First-principles data

triclinic SrCuO$_{2}$(O$_{2}$) (P-1, no. 2) was studied in r²SCAN, where its mean Bader charge (Sr) equals 1.65 e, its mean Bader charge (Cu) equals 1.26 e and its mean Bader charge (O) equals -0.73 e.

monoclinic Sr$_{4}$Pt$_{2}$Al$_{3}$ (C2/m, no. 12) was studied in r²SCAN, where its electrons per atom (filled shells, Pt 5d) equals 9.2, its band centre from the Fermi level (filled shells, Pt 5d) equals -3.64 eV, its electrons per atom (filled shells, Al 3p) equals 2.6 and its band centre from the Fermi level (filled shells, Al 3p) equals -2.43 eV.

Within r²SCAN, La2CoNiC (P4/mmm) is found to have a largest spin moment within a sphere of 1.04 μB.

Within r²SCAN, tetragonal Y$_{3}$AuZn$_{2}$ (P4/mmm, no. 123) is found to have an interband ε2 (0.5 eV) of 40, an interband ε2 (0.75 eV) of 43, an interband ε2 (1 eV) of 26, an interband ε2 (1.25 eV) of 22, an interband ε2 (1.5 eV) of 17 and an interband ε2 (2 eV) of 15.

Within r²SCAN, BaBiO3 (R-3) is found to have a sunlight absorbed by an opaque piece of 80 %, a daylight through a 10 nm film of 91 %, a width of hyperbolic range of 0.42 eV and a mean interband ε2 from 800 to 2500 nm of 4.8.

Within r²SCAN, rhombohedral AgZr$_{3}$S$_{6}$ (R-3, no. 148) is found to have an interband ε2 (3 eV) of 7.2 and an interband ε2 (5 eV) of 6.8.

Within r²SCAN, tetragonal Ba$_{5}$B$_{4}$TeO$_{14}$ (P4/mnc, no. 128) is found to have a gap slope with pressure of 37.1 meV/GPa, a calculated gap slope with log volume of -2.82 eV, a calculated least direct gap slope with log volume of -3.07 eV and a hydrostatic bulk modulus of 75.9 GPa.

rhombohedral RaSiH$_{6}$ (R-3m, no. 166) was studied in r²SCAN, where its energy above hull equals 0.0 meV/atom, its cohesive energy equals 2.79 eV/atom, its density equals 4.51 g/cm³ and its formation energy with spin-orbit coupling equals -0.269 eV/atom.

Within r²SCAN, tetragonal BaMg$_{2}$AgAu (I4mm, no. 107) is found to have a volume of 25.9 Å³/atom.

tetragonal BaSr$_{12}$Ca$_{3}$ (P4/mmm, no. 123) was studied in r²SCAN, where its electrons per atom (filled shells, Ba 5p) equals 6.0 and its band centre from the Fermi level (filled shells, Ba 5p) equals -14.73 eV.

CaMn2Si4O12 (P1) was studied in r2SCAN+U shifted to the HSE06 gap, where its refractive index at 589 nm (at 12° from a) equals 1.73, its refractive index at 589 nm (at 14° from c) equals 1.84 and its refractive index at 589 nm (at 26° from b) equals 1.91.

Within r²SCAN, Sr2Pd3Ge (R-3m) is found to have a formation energy of -0.69 eV/atom.

Hf2ZrIr (P4/mmm) was studied in r²SCAN, where its interband ε2 (0.5 eV) equals 80, its interband ε2 (0.75 eV) equals 53, its interband ε2 (1 eV) equals 41, its interband ε2 (1.25 eV) equals 28, its interband ε2 (1.5 eV) equals 26 and its interband ε2 (2 eV) equals 23.

Within r²SCAN, tetragonal LaNb$_{2}$Os$_{2}$ (I4/mmm, no. 139) is found to have a unscreened plasma energy of free electrons of 3.90 eV, a least unscreened plasma energy over polarisations of 3.55 eV, a lowest plasmon of 13.30 eV, a sunlight absorbed by an opaque piece of 45 %, a daylight through a 10 nm film of 22 % and a width of hyperbolic range of 0.00 eV.

triclinic NaW$_{7}$O$_{17}$(PO$_{4}$)$_{2}$ (P1, no. 1) was studied in r2SCAN+U, where its mean Bader charge (Na) equals 0.92 e, its mean Bader charge (W) equals 3.14 e, its mean Bader charge (P) equals 3.90 e and its mean Bader charge (O) equals -1.23 e.

Within r²SCAN, tetragonal MgRh$_{2}$Sb (I4/mmm, no. 139) is found to have a resistivity times mean free path along worst axis of 24.3 ×10⁻¹⁶ Ω m².

Within r²SCAN, cubic Rb$_{4}$PbPa$_{3}$O$_{12}$ (Im-3m, no. 229) is found to have a nearest neighbours (Pa–O) of 2.13 Å, a nearest neighbours (Pb–O) of 2.22 Å and a nearest neighbours (Rb–O) of 3.08 Å.

monoclinic Ca$_{2}$NpPuP$_{4}$ (P2/m, no. 10) was studied in r²SCAN, where its calculated band gap equals 0.00 eV.

Ba2Mg12Ge7 (P-3) was studied in r2SCAN shifted to the HSE06 gap, where its refractive index at 589 nm (across c) equals 5.18 and its refractive index at 589 nm (along c) equals 5.19.

Nb4Al3 (P6/mmm) was studied in r²SCAN, where its bulk modulus equals 165 GPa.

Within r²SCAN, triclinic AgBi$_{3}$O$_{2}$(PO$_{4}$)$_{2}$ (P1, no. 1) is found to have a calculated least direct gap slope with log volume of -2.26 eV and a hydrostatic bulk modulus of 56.7 GPa.

Within r²SCAN, tetragonal AgCu$_{2}$MnS$_{4}$ (I-42m, no. 121) is found to have an interband ε2 (0.5 eV) of 48, an interband ε2 (0.75 eV) of 21, an interband ε2 (1 eV) of 9.9, an interband ε2 (1.25 eV) of 5.3, an interband ε2 (1.5 eV) of 2.8 and an interband ε2 (2 eV) of 2.0.

Within r²SCAN, orthorhombic MnAu$_{2}$Zn$_{8}$ (Immm, no. 71) is found to have a field gradient Vzz (Mn) of -2.28 ×10²¹ V/m², a field gradient's asymmetry (Mn) of 0.98, a quadrupole coupling size (Mn) of 18.2 MHz and a highest NQR line (Mn) of 4.82 MHz.

orthorhombic Zr$_{3}$Pd$_{2}$Zn$_{9}$ (Immm, no. 71) was studied in r²SCAN, where its volume equals 15.9 Å³/atom.